Calculated properties

r²SCAN run on Fe9CoPt2 (P4/mmm), Mn_Fe defect (site 3 of 4), 1/18 substitution (remark: doubtful: it includes the strain energy of another functional's geometry) finished: energy of substitution = -0.12 eV